Calculated properties

crystal	space group	case	functional	remark	result
Mo4SSeTe6	P1	Sc substituting for Mo (site 2 of 4), 1 in 16	DFT-HSE06	-	calculated largest gap near EF 0.267 eV; calculated energy separation between the highest filled and lowest empty states 0.267 eV; total magnetization of the cell 1 μ_B; largest local spin magnetic moment μ_spin 0.519 μ_B
Ag2HgGeS3Se	Cm, No. 8	(010) facet, 7.9 Å thick layer	DFT-HSE06	-	valence band maximum below the vacuum level 6.77 eV
tantalum molybdenum silicide (TaMo4Si3)	C2/c, No. 15	neutral Vac_Si center (next to 8 Mo and 2 Si), supercell of 32 atoms	optB88-vdW	-	D(E) averaged from about 0.4 eV below to about 0.4 eV above EF 0.642 states/eV per atom
intermetallic CoPtPdNi	I-4m2, No. 119	neutral C_i center, supercell of 32 atoms	v2-sregTM	doubtful	total magnetization of the cell 23.88 μ_B